Calculations on In3Ir2 (P-3m1, #164) with GGA-PBEsol yield a lowest optical phonon at the zone centre (negative if imaginary) of 91.00 cm⁻¹.
With r²SCAN+D3(BJ), we obtain for AgSrO2 (C2/m, #12) (remark: doubtful) a mean electronic relative permittivity of 9.363 and a long-wavelength refractive index (mean over directions) of 3.060.
Calculations on TaGa2AsO8 (Cmmm, #65) ((010) in-plane biaxial strain of -3.6%) with EV93 yield a mean electronic relative permittivity of 4.371 and a long-wavelength refractive index (mean over directions) of 2.091.
With r²SCAN, we obtain for Al3Ga4P3Sb4 (R3m, #160) a lattice constant a of 4.146 Å, a lattice constant c of 71.23 Å, a density of 4.416 g/cm³ and a mean distance to the nearest neighbour of 2.474 Å.
With TPSS, we obtain for ordered Rb0.5K0.5Br (Fm-3m, #225) (in the RbKCl2 lattice) a calculated band gap of 4.74 eV.
Calculations on GaAg2BS4 (I-4, #82) with MVS yield a mean electron effective mass of 0.25 m_e.
With r²SCAN+SOC, we obtain for CdHf2C (R3m, #160) a density of states within about 0.2 eV of the Fermi level of 0.502 states/eV per atom and a mean Fermi velocity of 4.053 10⁵ m/s.
Calculations on RuMnSrAs2 (F222, #22) with SevenNet-0 (machine-learned potential) (remark: not the ground state) yield a bulk modulus of 59 GPa.
With MACE-MPA-0 (machine-learned potential), we obtain for Ba2AuO2Cl (R-3m) a lowest optical phonon at the zone centre (negative if imaginary) of 37.96 cm⁻¹.
With PET-OMAD-S (machine-learned potential), we obtain for Hf3MoC4 (Pm-3m) a formation energy of -0.74 eV/atom.
Calculations on Mg3Cd4Se2Te5 (R3m, #160) with PET-MAD-S 1.6+D3(BJ) (machine-learned potential) yield a lowest optical phonon at the zone centre (negative if imaginary) of 17.47 cm⁻¹.
Calculations on SnPbSeTe (Amm2, #38) ((010) in-plane biaxial strain of -1%) with HSE yield a calculated smallest direct gap of 0.756 eV.
With GGA-PBEsol, we obtain for MnCo2CuN (P4/mmm) a density of states within about 0.2 eV of the Fermi level of 0.961 states/eV per atom, a spin polarisation near the Fermi level of -16.38 % and a largest spin moment on one atom of 2.115 μB.
With GW (G0W0 from HSE06), we obtain for GaIn2Sc3N6 (P3m1, #156) (shear strain of +1.12% between the [1-100] and [0001] directions) a calculated smallest direct gap of 2.492 eV.
With HSE, we obtain for Al5AgNi4 (P4/mmm, #123) a density of states within about 0.2 eV of the Fermi level of 0.260 states/eV per atom.
Calculations on BaSr2In4O9 (R32) with r²SCAN (remark: doubtful: two programs disagree under PBEsol) yield a mean distance from Ba to its 3 nearest neighbours of 2.627 Å.